Computed values

Q: What does transition-state theory with Eckart tunneling on ωB97M-V//ωB97X-D3(BJ) give for gas-phase silyl group transfer between Pt(CH$_3$)$_2$(CO)$_2$ and SiH$_4$ producing Pt(SiH$_3$)(CH$_3$)(CO)$_2$ and CH$_4$ (remark: not checked against measurements)?
A: The log10 of the per-collision reaction probability at 100 °C in the high-pressure limit is -17.6, the log10 of the per-collision reaction probability at 200 °C in the high-pressure limit is -14.8, the log10 of the per-collision reaction probability at 300 °C in the high-pressure limit is -13.0 and the log10 of the per-collision reaction probability at 400 °C in the high-pressure limit is -11.7.

Task: estimate the transition-state theory with Eckart tunneling on ωB97M-V//ωB97X-D3(BJ) result for the gas-phase reaction MoH2Cp2 + cyclo[OSiH2OSiH2OSiH2OSiH2] → MoH(OSiH2OSiH2OSiH2OSiH3)Cp2 (second reactant: a molecular model of a siloxane ring of four Si; surface modeled: silica) (remark: not checked against measurements; part of the path wasn't followed, so the barrier may be higher).
Answer: log10 of the per-collision reaction probability at 100 °C in the high-pressure limit -34.4, log10 of the per-collision reaction probability at 200 °C in the high-pressure limit -28.5, log10 of the per-collision reaction probability at 300 °C in the high-pressure limit -24.7 and log10 of the per-collision reaction probability at 400 °C in the high-pressure limit -22.0

Task: estimate the transition-state theory with Eckart tunneling on ωB97M-V//ωB97X-D3(BJ) result for the addition reaction MoO$_2$Br$_2$ + BCl$_3$ → MoO(BCl$_2$O)Br$_2$Cl in the gas phase (remark: not checked against measurements; may be far slower at low pressure).
Answer: log10 of the per-collision reaction probability at 100 °C in the high-pressure limit -7.6, log10 of the per-collision reaction probability at 200 °C in the high-pressure limit -7.3, log10 of the per-collision reaction probability at 300 °C in the high-pressure limit -7.0 and log10 of the per-collision reaction probability at 400 °C in the high-pressure limit -6.9

Q: What does transition-state theory with Eckart tunneling on ωB97M-V//ωB97X-D3(BJ) give for the gas-phase oxidative addition Rh(C2H4)Cp + H2 → RhH2(C2H4)Cp (remark: this method missed its lab check on rates; in ωB97M-V at 300 °C it's limited by collisions, so only an upper bound; overstated, as the saddle lies below the reactants; may be far slower at low pressure)?
A: The log10 of the per-collision reaction probability at 100 °C in the high-pressure limit is 0.0, the log10 of the per-collision reaction probability at 200 °C in the high-pressure limit is 0.0, the log10 of the per-collision reaction probability at 300 °C in the high-pressure limit is 0.0 and the log10 of the per-collision reaction probability at 400 °C in the high-pressure limit is 0.0.